- AgBC4N4 (space group P-43m): r2SCAN electron density of states mass 12 m_e, effective density of conduction states at 300 K 9.9e+20 per cm³, distance to the next conduction band 0.00 eV, hole mass 10 m_e, hole density of states mass 26 m_e, effective density of valence states at 300 K 3.3e+21 per cm³
- Y3Pd3Ag2 (space group P63/mcm): r2SCAN field gradient Vzz (Y) -4.44 ×10²¹ V/m², field gradient's asymmetry (Y) 0.55, field gradient Vzz (Pd) -7.13 ×10²¹ V/m², field gradient's asymmetry (Pd) 0.28, quadrupole coupling size (Pd) 114 MHz, highest NQR line (Pd) 33.6 MHz
- VFe11Si4 (space group R-3m): r2SCAN field gradient Vzz (V) 0.47 ×10²¹ V/m², field gradient's asymmetry (V) 0.00, quadrupole coupling size (V) 0.589 MHz, highest NQR line (V) 0.126 MHz
- KSb2O4(PO4) (space group C2/c): r2SCAN elastic constant (C44) 57.4 GPa, elastic constant (C55) 53.2 GPa, elastic constant (C66) 49.9 GPa, elastic constant (C15) 20.1 GPa, elastic constant (C25) 2.7 GPa, elastic constant (C35) 2.1 GPa
- BaS2 (space group Immm): r2SCAN+rVV10 mean Bader charge (Ba) 1.51 e, mean Bader charge (S) -0.75 e
- ScAlGe (space group Cmcm): r2SCAN elastic constant (C44) 53.0 GPa, elastic constant (C55) 51.7 GPa, elastic constant (C66) 82.2 GPa
- Zr3InN (space group Pmmm): r2SCAN mean interband ε2 from 800 to 2500 nm 30
- NaLa(SO4)2 (space group P-1): r2SCAN bulk over shear modulus 2.16, longitudinal sound speed 5.29 km/s, transverse sound speed 2.83 km/s, mean sound speed 3.16 km/s, Debye temperature 405 K, minimum lattice thermal conductivity 1.1 W/(m K)
- RaCaI4 (space group P2/c): r2SCAN+rVV10 mean Bader charge (Ra) 1.56 e, mean Bader charge (Ca) 1.54 e, mean Bader charge (I) -0.77 e
- Rb3Sc2HfTe6 (space group C2/m): r2SCAN+rVV10 band centre from the Fermi level (filled shells, Te 5s) -11.86 eV, electrons per atom (filled shells, Te 5p) 4.8, band centre from the Fermi level (filled shells, Te 5p) -3.49 eV
- Y2TiMoO8 (space group I-4): r2SCAN mean Bader basin volume (Y) 11.9 Å³, mean Bader basin volume (Ti) 7.6 Å³, mean Bader basin volume (Mo) 9.3 Å³, mean Bader basin volume (O) 13.1 Å³
- LaRuO4F (space group C2/m), 99Ru Mössbauer spectrum: r2SCAN isomer shift against Ru metal (Ru) 0.44 mm/s, quadrupole coupling (Ru) 0.09 mm/s, field gradient Vzz (Ru) 1.16 ×10²¹ V/m², field gradient's asymmetry (Ru) 0.87
- Rb2Y2UTe6 (space group C2/m): r2SCAN+rVV10 volume 39.7 Å³ per atom
- TmAlGe (space group Cmcm): r2SCAN permittivity at 633 nm (ε1) 2.5, permittivity at 633 nm (ε2) 26
- LuPo (space group Fm-3m): r2SCAN+rVV10 absorption of a small sphere in water (400 to 700 nm) 28 μm²/μm³, absorption of a small sphere in water (700 to 1350 nm) 11 μm²/μm³
- La4Co2Zn3 (space group P2/m): r2SCAN nearest neighbours (Co–Co) 2.40 Å, nearest neighbours (Zn–Zn) 2.77 Å, nearest neighbours (Co–Zn) 2.84 Å, nearest neighbours (La–Co) 2.85 Å
- CaFe3Al9 (space group C2/m): r2SCAN states at the Fermi level 0.34 per eV per atom
- Ti3TlN (space group Pm-3m): r2SCAN reflectance (450 nm) 54 %, reflectance (550 nm) 54 %, reflectance (633 nm) 45 %, reflectance (650 nm) 44 %
- Sr2PdPt3Zn4 (space group P-4m2): r2SCAN interband ε2 (3 eV) 10, interband ε2 (5 eV) 4.4
- KMnAsCl6 (space group P312): r2SCAN+U+rVV10 shifted to the HSE06 gap onset of direct absorption at 1 per μm 4.44 eV, calculated onset above band gap 0.07 eV, onset of direct absorption at 10 per μm 4.53 eV, direct absorption at 589 nm 0.00 per μm, efficiency of an ideal solar cell 0.5 μm thick by direct absorption 0.0 %
- ErW(CN)8·4H2O (space group P4/nmm): r2SCAN+rVV10 distance to the next valence band of its spin 0.00 eV
- Li3Y2ScSe6 (space group C2/m): r2SCAN+SOC valence spin splitting 0.00 meV, valence spin splitting coefficient α 0.00 eV Å, conduction spin splitting 0.00 meV, conduction spin splitting coefficient α 0.00 eV Å
- half-Heusler DyNiBi: r2SCAN shifted to the HSE06 gap direct absorption at 589 nm 51 per μm, efficiency of an ideal solar cell 0.5 μm thick by direct absorption 2.9 %
- SbTeSe3 (space group P21/m): r2SCAN+rVV10 band centre from the Fermi level (filled shells, Te 5p) -4.21 eV, electrons per atom (filled shells, Se 4p) 4.4, band centre from the Fermi level (filled shells, Se 4p) -3.04 eV